[BEEF-vdW] SrCa3Rh (space group P-1): density of states within about 0.4 eV of the Fermi energy = 0.720 states/eV per atom
[HSE12] T′-CuLa2O4, Nb_{La}, 1 in every 10 substituted: density of states within about 0.4 eV of the Fermi energy = 0.071 states/eV per atom
[DFT-HSE06] Ga6Fe6Mn (space group Immm): density of states within about 0.4 eV of the Fermi energy = 0.276 states/eV per atom, DOS spin polarization near EF = -40.49 %, largest local spin magnetic moment μ_spin = 4.081 μ_B
[r2SCAN+rVV10] CrRu5 (space group Cm), neutral Ru vacancy (site 2 of 5), 36-atom cell: density of states within about 0.4 eV of the Fermi energy = 0.906 states/eV per atom
[DFT-PBEsol] Ti5Si3 (space group P63/mcm), V substituting for Si, 1 in 12: density of states within about 0.4 eV of the Fermi energy = 0.797 states/eV per atom
[DFT-r2SCAN] SnNi3Rh4 (space group I4/mmm): density of states within about 0.4 eV of the Fermi energy = 1.038 states/eV per atom, DOS spin polarization near EF = -31.34 %, largest local spin magnetic moment μ_spin = 1.007 μ_B
[BEEF-vdW] HfSeTe (space group P3m1): density of states within about 0.4 eV of the Fermi energy = 0.218 states/eV per atom
[vdW-DF2] Al3Cu3Ir2 (space group P3m1), neutral v_{Al} (9-fold site), 32-atom simulation cell: density of states within about 0.4 eV of the Fermi energy = 0.349 states/eV per atom